Within PBE, TiPdSi2 (space group No. 31) is found to have a heat of formation of -0.52 eV per atom.